Simulation summary

formula  symmetry  system  experimental value  functional  result
scheelite-type calcium molybdate  -  -  formation enthalpy = -1541.4 kJ/mol (single crystal, 298 K)  r2SCAN+U  heat of formation -2.66 eV atom⁻¹
zinc-blende MnSe  F-43m  -  MnSe (Fm-3m): formation enthalpy = -172 kJ/mol  r2SCAN meta-GGA  heat of formation -0.94 eV atom⁻¹
Na$_{3}$MnFe$_{2}$O$_{6}$  P-1, no. 2  -  -  r2SCAN+U  density 4.32 g/cc; E$_{hull}$ (compound itself excluded from the hull) 10 meV per atom
Tl$_{3}$AsSe$_{3}$ (thallium arsenic selenide)  R3m, no. 160  NM calculation  -  DFT (PBE)  heat of formation -0.32 eV atom⁻¹